Computed values

| Compound | Symmetry | Theory | Remark | Formation enthalpy [eV atom⁻¹] |
|---|---|---|---|---|
| HfScCu | P4/nmm, no. 129 | DFT-PBEsol | - | -0.13 |
| BaSiSe3 | C2/m, no. 12 | r²SCAN+D4 | - | -1.33 |
| In2AlAs2Sb | Cm, no. 8 | DFT (r2SCAN) | - | -0.37 |
| Mo3Rh2Ni | P-6m2 | RPA@r²SCAN | - | 0.01 |
| Ba2LuWO6 | C2/m, no. 12 | MS-B86bl | - | -2.73 |
| TiOs2Ge | Fm-3m, no. 225 | DFT (LDA) | - | -0.37 |
| Sn4SSe2Te | R3m, no. 160 | DFT-PBEsol | - | -0.41 |
| GaAl2P3 | C2221, no. 20 | SCAN | doubtful: it includes the strain energy of another functional's geometry | -0.65 |
| BaZn2GaGe | I-4m2 | DFT (r2SCAN) | - | -0.36 |
| Co2PdPtNi8 | C2/m, no. 12 | DFT (r2SCAN) | - | -0.01 |
| PtAl3 | Pm-3m, no. 221 | DFT-PBEsol | - | -0.47 |
| β-dimagnesium diphosphate | - | DFT-PBEsol | - | -2.65 |